Calculations on a surface Co atom (bonded to 9 Co, and to C of the adsorbate; level with the adsorbate-free surface's top heavy atom; one of 6 alike) beside reacted GaMe3 (split into CH3Ga (on Co) and 2 × CH3 (on Co)) on Co(0001) (clean surface) (coverage 1.19 per nm²) with PBEsol ΔSCF on r2SCAN+rVV10 geometries (remark: its lab check passed, but had no case like this; other products may be lower; about the mean of a spin-split line) yield a Co 2p3/2 relative binding energy (substrate line set to zero) of -0.15 eV.